Computed values

PBE, from the Fermi surface predicts that rhombohedral Sr3Au2Te2 [No. 166] has an average plasma frequency ωp of 1.95 eV. r2SCAN, from the Fermi surface predicts that rhombohedral Mn2Pd4InSn [No. 166] has an average plasma frequency ωp of 6.28 eV. r2SCAN, from the Fermi surface predicts that cubic ThRu3C [No. 221] has an average plasma frequency ωp of 4.75 eV. r2SCAN, from the Fermi surface gives TiMo2B4 [Immm] an average plasma frequency ωp of 5.83 eV. r2SCAN, from the Fermi surface gives hexagonal CuTi4N3 [No. 194] an average plasma frequency ωp of 3.43 eV. r2SCAN, from the Fermi surface gives RaZr4S8 [R-3m] an average plasma frequency ωp of 2.57 eV. PBEsol, from the Fermi surface gives hexagonal BiNbS2 [No. 194] an average plasma frequency ωp of 4.99 eV. r2SCAN, from the Fermi surface gives hexagonal titanium diboride an average plasma frequency ωp of 3.69 eV. r2SCAN+rVV10, from the Fermi surface predicts that TiW2NiB3 [Cmc21] has an average plasma frequency ωp of 3.30 eV. r2SCAN+rVV10, from the Fermi surface gives monoclinic NiBi6Cl [No. 12] an average plasma frequency ωp of 2.43 eV. r2SCAN+rVV10, from the Fermi surface gives Cs2Hg5Cd [Amm2] an average plasma frequency ωp of 3.77 eV. r2SCAN, from the Fermi surface predicts that Sc2AlSi2 [P4/mbm] has an average plasma frequency ωp of 3.31 eV. r2SCAN, from the Fermi surface predicts that LaIr2B2 [Fddd] has an average plasma frequency ωp of 3.68 eV. r2SCAN+rVV10, from the Fermi surface gives monoclinic Y4CI5 [No. 12] an average plasma frequency ωp of 1.63 eV. r2SCAN, from the Fermi surface predicts that tetragonal Pt4Si [No. 129] has an average plasma frequency ωp of 5.30 eV. r2SCAN+rVV10, from the Fermi surface gives NdIrPt2Be2 [Cccm] an average plasma frequency ωp of 5.17 eV. r2SCAN+rVV10, from the Fermi surface gives tetragonal Na4AuBi5 [No. 123] an average plasma frequency ωp of 6.42 eV. r2SCAN+rVV10, from the Fermi surface predicts that orthorhombic Li3SrNi3N3 [No. 25] has an average plasma frequency ωp of 5.00 eV. r2SCAN+rVV10, from the Fermi surface gives rhombohedral Sr3Ag2 [No. 148] an average plasma frequency ωp of 2.38 eV. r2SCAN, from the Fermi surface predicts that hexagonal Y2Cu2I [No. 187] has an average plasma frequency ωp of 2.68 eV. r2SCAN, from the Fermi surface gives LiLu3O4 [Pm-3m] an average plasma frequency ωp of 6.07 eV. r2SCAN, from the Fermi surface predicts that monoclinic TaRh2B2 [No. 9] has an average plasma frequency ωp of 2.24 eV. r2SCAN, from the Fermi surface predicts that orthorhombic YNbCo2Ge2Si2 [No. 51] has an average plasma frequency ωp of 3.47 eV. r2SCAN, from the Fermi surface predicts that Cu2Zr2Te5 [P-3m1] has an average plasma frequency ωp of 1.51 eV.